Q: What does PBEsol give for a neutral missing oxygen atom (v_O) (next to 2 Sb and 1 Ta) in monoclinic TaSbO5 (space group Pm) (28-atom supercell, referenced to the pure elements) (remark: doubtful)?
A: The E_f is 3.30 eV.

Task: estimate the PBE result for a neutral missing potassium atom (v_K) in tetragonal K2TaNbO6 (space group P4/mmm) (30-atom supercell, referenced to the pure elements).
Answer: E_f 4.17 eV

Q: What does r2SCAN+D4 give for a neutral missing silicon atom (v_Si) in beta-Si3N4 (space group P6_3/m) (nitrogen-rich, 28 atoms/cell) (remark: doubtful: it includes the strain energy of another functional's geometry)?
A: The E_f is 9.14 eV.

Task: estimate the r²SCAN result for a neutral Pt vacancy in Ti2PtNiSi2 (space group Pmn21) (24-atom cell, from the pure elements).
Answer: E_f 3.09 eV

Task: estimate the PBE+D3(BJ) result for neutral hydrogen in an interstitial position (H_i) in trigonal AlBNP (space group P3m1) (36-atom supercell, referenced to the pure elements).
Answer: E_f -0.54 eV

Q: What does PW91 give for a neutral In vacancy in InGaSbAs (space group P3m1) (36-atom cell, from the pure elements) (remark: doubtful: it includes the strain energy of another functional's geometry)?
A: The E_f is 2.77 eV.

Q: What does MACE-MPA-0 (machine-learned potential) give for a neutral lithium interstitial (Li_i) in ferroelectric LiNbO3 (space group R3c) (40-atom supercell, referenced to the pure elements)?
A: The E_f is -2.08 eV.

Task: estimate the PBEsol result for a neutral missing cesium atom (v_Cs) in CsGaS2-mC16 (space group C2/c) (32-atom supercell, referenced to the pure elements) (remark: doubtful: it includes the strain energy of another functional's geometry).
Answer: E_f 3.82 eV

Task: estimate the PBEsol result for a neutral silver-on-copper antisite defect (Ag_Cu) (site 4 of 4) in monoclinic AgCu7O4 (space group C2/m) (36-atom supercell, referenced to the pure elements).
Answer: E_f 0.64 eV

Task: estimate the PBE+D3(BJ) result for a neutral aluminum-on-indium antisite defect (Al_In) in rhombohedral ordered In0.5Al1.5O3 (space group R3) (40-atom supercell, referenced to the pure elements) (remark: doubtful: it includes the strain energy of another functional's geometry).
Answer: E_f -3.61 eV

Q: What does MACE-MPA-0 (machine-learned potential) give for a neutral missing europium atom (v_Eu) in cubic EuB6 (space group Pm-3m) (boron-rich, 28 atoms/cell)?
A: The E_f is 1.26 eV.

Task: estimate the PET-OMat-S (machine-learned potential) result for neutral copper in an interstitial position (Cu_i) in monoclinic ordered PbSe0.6Te0.4 (space group C2/m) (30-atom supercell, referenced to the pure elements).
Answer: E_f 0.71 eV